DFT results

| Crystal | System | Functional | Remark | C_Q (e²qQ/h) of ¹⁷O [MHz] |
|---|---|---|---|---|
| amorphous InGaZnO4 generated with a cooling rate of 3 K/ps | O atom (bonded to 2 In and 1 Ga at 1.91 to 2.18 Å), defect-free quenched configuration #7 | r2SCAN with semicore states | such values missed their lab check; a learned potential made the glass; the sign means little, as η is near 1 | -3.91 |